DFT results

ZrMgSb, (001)-cut slab, ~7 Å thick, indexed on the ordered crystal's axes, outermost Mg replaced by Zn / DFT-PBEsol / mean nearest-neighbour (NN) spacing: 2.922 Å / out-of-plane distance between the outermost atoms: 4.381 Å / nearest-neighbour distance from a substitution site to the rest of the slab: 2.848 Å
PdNi2Al3 [P4/mmm], (110) surface, 10.3 Å film / DFT (r2SCAN) / mean nearest-neighbour (NN) spacing: 2.464 Å / slab thickness between the outermost nuclei: 8.365 Å / minimum nearest-neighbour distance: 2.370 Å
(0001) SnPd₆Ca₂ surface [P-3m1], thickness t = 6.0 Å / DFT (r2SCAN) / mean nearest-neighbour (NN) spacing: 2.675 Å / slab thickness between the outermost nuclei: 3.819 Å / minimum nearest-neighbour distance: 2.570 Å
AgCuAl2Se4 [I-42m], (100) surface, 14.0 Å film / DFT (r2SCAN) / mean nearest-neighbour (NN) spacing: 2.389 Å / slab thickness between the outermost nuclei: 14.43 Å / minimum nearest-neighbour distance: 2.209 Å
Rb₂PdI₆ (rubidium hexaiodopalladate(IV)) [I4/m], (101)-oriented surface, thickness t = 6.3 Å / hybrid DFT (HSE06) / mean nearest-neighbour (NN) spacing: 2.923 Å / slab thickness between the outermost nuclei: 3.219 Å / minimum nearest-neighbour distance: 2.685 Å
(010) Sn₂BaTe₃ surface [C2/c], thickness t = 9.9 Å / hybrid DFT (HSE06) / mean nearest-neighbour (NN) spacing: 3.194 Å / slab thickness between the outermost nuclei: 6.748 Å / minimum nearest-neighbour distance: 3.066 Å
Ta5W3 [P4/mmm], (110) surface, 9.1 Å film / DFT (r2SCAN) / mean nearest-neighbour (NN) spacing: 2.716 Å / slab thickness between the outermost nuclei: 6.753 Å / minimum nearest-neighbour distance: 2.696 Å
Ag₂LaCa₂Ge₂, (11-20)-cut slab, ~11 Å thick, indexed on the ordered crystal's axes, outermost Ag replaced by Au / DFT-PBEsol / mean nearest-neighbour (NN) spacing: 2.782 Å / out-of-plane distance between the outermost atoms: 9.670 Å / nearest-neighbour distance from a substitution site to the rest of the slab: 2.557 Å